Formula	Space group	Functional	Result
Li₂CdI₄	Cmmm, no. 65	r2SCAN meta-GGA	low-frequency dielectric constant 15
Rb₂SiSe₃	P-1, no. 2	r2SCAN meta-GGA	hole effective mass mh* harmonically averaged over directions 1.743 m_e; highest Gamma-point phonon wavenumber of the calculated cell 468.5 cm⁻¹